DFT results

When a neutral O vacancy (Vac_O) (site 2 of 3) in V2HfSrO8 (P-1, triclinic) (36-atom cell) is calculated with MS0 (remark: doubtful: the run may have ended in a false, metastable or unconverged electronic or spin state), the cell spin magnetic moment is 0.000 Bohr magnetons and the largest single-site spin moment (m_max) is 0.000 Bohr magnetons.
When the neutral Mg self-interstitial (Mg_i) in Mg2CaS3 (P-3m1, trigonal) (24-atom cell) is calculated with DFT (LDA) (remark: doubtful), the cell spin magnetic moment is 0.000 Bohr magnetons.
When As replacing P (As_P) in olivine cobalt(III) phosphate (25% As) is calculated with LAK (remark: not the ground state), the cell spin magnetic moment is 16 Bohr magnetons and the largest single-site spin moment (m_max) is 3.151 Bohr magnetons.
We ran DFT (PBEsol) on In replacing Sn (In_Sn) in ilmenite cadmium metastannate (1 in 8) and found that its cell spin magnetic moment is 1 Bohr magnetons and its largest single-site spin moment (m_max) is 0.094 Bohr magnetons.
We ran mTASK on Pt replacing Rh (Pt_Rh) in RhBO3 (R-3c, rhombohedral) (1 in 8) and found that its cell spin magnetic moment is 1 Bohr magnetons and its largest single-site spin moment (m_max) is 0.500 Bohr magnetons.
We ran DFT (r2SCAN) on S replacing N (S_N) (6-fold site) in Sr2BN2F (Pnma, orthorhombic) (1 in 16) and found that its cell spin magnetic moment is 1 Bohr magnetons and its largest single-site spin moment (m_max) is 0.093 Bohr magnetons.
We ran DFT (PBEsol) on Ge replacing Ga (Ge_Ga) (site 1 of 2) in Ga2ZnIr4Fe (P4/mmm, tetragonal) (1 in 8) and found that its cell spin magnetic moment is 17.2 Bohr magnetons and its largest single-site spin moment (m_max) is 3.180 Bohr magnetons.
When Y replacing Zr (Y_Zr) in ZrGe2O6 (C2/c, monoclinic) (1 in 4) is calculated with DFT (r2SCAN), the cell spin magnetic moment is 1 Bohr magnetons and the largest single-site spin moment (m_max) is 0.256 Bohr magnetons.
We ran DFT (LDA) on Cd replacing Sc (Cd_Sc) (site 2 of 3) in monoclinic scandium(III) oxide (1 in 18) (remark: doubtful: the moment doesn't fit the electron count, so bands are partly filled on this k-mesh) and found that its cell spin magnetic moment is 0.870 Bohr magnetons and its largest single-site spin moment (m_max) is 0.161 Bohr magnetons.
When a neutral F vacancy (V_F) (5-fold site) in CsF2 (I4/mmm, tetragonal) (30-atom cell) is calculated with EV93, the cell spin magnetic moment is 1.001 Bohr magnetons and the largest single-site spin moment (m_max) is 0.474 Bohr magnetons.
We ran DFT (PBEsol) on a neutral Ga vacancy (V_Ga) (site 2 of 4) in ordered Ga0.8Al0.2Sb (Cm, monoclinic) (30-atom cell) and found that its cell spin magnetic moment is 1 Bohr magnetons and its largest single-site spin moment (m_max) is 0.097 Bohr magnetons.
When a neutral Br vacancy in a sheet of H3OBr (35-atom cell) is calculated with MS-B86bl, the cell spin magnetic moment is 1 Bohr magnetons and the largest single-site spin moment (m_max) is 0.042 Bohr magnetons.
We ran DFT (r2SCAN) on a neutral As vacancy (V_As) (next to 3 Al and 1 In) in AlInAsSb (R3m, rhombohedral) (32-atom cell) (remark: doubtful) and found that its cell spin magnetic moment is 0.106 Bohr magnetons and its largest single-site spin moment (m_max) is 0.006 Bohr magnetons.
We ran DFT (r2SCAN) on the neutral H self-interstitial (H_i) in Ca2NH (dicalcium nitride hydride) (Fd-3m, cubic) (32-atom cell) (remark: doubtful) and found that its cell spin magnetic moment is 1 Bohr magnetons.
When F replacing O (F_O) (site 3 of 3) in CuTiO3 (copper(II) titanate) (P-1, triclinic) (1 in 18) is calculated with N12 (remark: doubtful), the cell spin magnetic moment is 0.308 Bohr magnetons and the largest single-site spin moment (m_max) is 0.470 Bohr magnetons.
We ran AM05 on a neutral Cd vacancy in cubic CdO2 (Pa-3) (24-atom cell) (remark: doubtful: the moment doesn't fit the electron count, so bands are partly filled on this k-mesh) and found that its cell spin magnetic moment is 1.474 Bohr magnetons and its largest single-site spin moment (m_max) is 0.103 Bohr magnetons.
We ran HLE17 on a neutral Y vacancy (V_Y) (site 1 of 2) in ScYN2 (P-3m1, trigonal) (48-atom cell) (remark: doubtful: the moment doesn't fit the electron count, so bands are partly filled on this k-mesh) and found that its cell spin magnetic moment is 2.769 Bohr magnetons and its largest single-site spin moment (m_max) is 0.330 Bohr magnetons.
We ran DFT (LDA) on Pd replacing Si (Pd_Si) (site 1 of 2) in SiO2 (silicon dioxide) (C2/m, monoclinic) (1 in 12) and found that its cell spin magnetic moment is 2 Bohr magnetons and its largest single-site spin moment (m_max) is 0.650 Bohr magnetons.
When I replacing S (I_S) (next to 3 Cd and 1 Mn) in MnCd4S5 (I-4, tetragonal) (1 in 15) is calculated with DFT (r2SCAN) (remark: doubtful: the moment doesn't fit the electron count, so bands are partly filled on this k-mesh), the cell spin magnetic moment is 14.89 Bohr magnetons and the largest single-site spin moment (m_max) is 4.363 Bohr magnetons.
We ran r2SCAN+rVV10 on Hg replacing Ga (Hg_Ga) (site 1 of 2) in monoclinic gallium sesquisulfide (Cc, monoclinic) (1 in 16) and found that its cell spin magnetic moment is 1 Bohr magnetons and its largest single-site spin moment (m_max) is 0.351 Bohr magnetons.
When the neutral Te self-interstitial (Te_i) in VMo2WTe8 (P3m1, trigonal) (36-atom cell) is calculated with DFT (r2SCAN), the cell spin magnetic moment is 3 Bohr magnetons and the largest single-site spin moment (m_max) is 1.334 Bohr magnetons.
When a neutral Ag vacancy (site 2 of 2) in Ag2GaAlO4 (I-4) (32-atom cell) is calculated with DFT (PBEsol) (remark: doubtful), the cell spin magnetic moment is 0.147 Bohr magnetons and the largest single-site spin moment (m_max) is 0.025 Bohr magnetons.
When H replacing O (H_O) in delafossite copper(I) aluminate (R-3m, rhombohedral) (1 in 14) is calculated with r2SCAN+D3(BJ)-ATM, the cell spin magnetic moment is 1 Bohr magnetons and the largest single-site spin moment (m_max) is 0.185 Bohr magnetons.
When a neutral Cd vacancy in CdInGaO4 (Cm) (28-atom cell) is calculated with DFT (PBEsol), the cell spin magnetic moment is 2 Bohr magnetons and the largest single-site spin moment (m_max) is 0.286 Bohr magnetons.
We ran DFT (LDA) on a neutral Ag vacancy (V_Ag) in Au2AgCsSe2 (C2/m, monoclinic) (36-atom cell) (remark: doubtful: the moment doesn't fit the electron count, so bands are partly filled on this k-mesh) and found that its cell spin magnetic moment is 0.576 Bohr magnetons and its largest single-site spin moment (m_max) is 0.147 Bohr magnetons.
When Ag replacing Sc (Ag_Sc) in delafossite CuScO2 (R-3m, rhombohedral) (14.3% Ag) is calculated with DFT (PBEsol), the cell spin magnetic moment is 2 Bohr magnetons and the largest single-site spin moment (m_max) is 0.446 Bohr magnetons.
When Mg replacing Ga (Mg_Ga) in GaBiO3 (P21/c, monoclinic) (1 in 8) is calculated with r2SCAN+D3(BJ), the cell spin magnetic moment is 1 Bohr magnetons and the largest single-site spin moment (m_max) is 0.192 Bohr magnetons.
We ran AK13 on Se replacing In (Se_In) in InNbO4 (indium orthoniobate) (P2/c, monoclinic) (1 in 4) and found that its cell spin magnetic moment is 1.001 Bohr magnetons and its largest single-site spin moment (m_max) is 0.545 Bohr magnetons.
When a neutral Cs vacancy (V_Cs) in MnCaCs2F6 (Fm-3m, cubic) (30-atom cell) is calculated with DD-PBE0, the cell spin magnetic moment is 14 Bohr magnetons and the largest single-site spin moment (m_max) is 4.519 Bohr magnetons.
We ran DFT (PBEsol) on a neutral Cu interstitial defect (Cu_i) in ZnCs2Si (Cmcm, orthorhombic) (32-atom cell) and found that its cell spin magnetic moment is 0.999 Bohr magnetons and its largest single-site spin moment (m_max) is 0.078 Bohr magnetons.
When Ag replacing Sr (Ag_Sr) in SrSnO3 (strontium tin oxide) (R-3c, rhombohedral) (25% Ag) is calculated with hybrid DFT (HSE06), the cell spin magnetic moment is 1 Bohr magnetons.
We ran DFT (LDA) on C replacing N (C_N) (site 2 of 6) in Al5InN6 (P3m1, trigonal) (16.7% C) (remark: doubtful) and found that its cell spin magnetic moment is 0.163 Bohr magnetons and its largest single-site spin moment (m_max) is 0.144 Bohr magnetons.